Task: estimate the r²SCAN on HSE06 geometries result for the phosphorus-hydrogen pair (P_C–H_i) in 4H-SiC (4H, charge state +1, S = 1/2, hexagonal C site, approximately Cs symmetry) (remark: this charge is never the stable one).
Answer: integrated spin density summed over all C sites 0.25 electrons, integrated spin density summed over all H sites 0.36 electrons, integrated spin density summed over all P sites 0.10 electrons and integrated spin density summed over all Si sites 0.28 electrons